According to PBEsol on HSE06 geometries, an Y dopant on an Al site in AlN (charge +1, spin 1/2, about Cs symmetry, nucleus: Al with 4 N at 1.85 to 1.91 Å, 1.91 Å from the atom with the most spin, mean of 2 alike) has a quadrupole coupling eQVzz/h of ²⁷Al of 6.09 MHz and a net spin on the atom (in its Voronoi cell) of -0.002 electrons.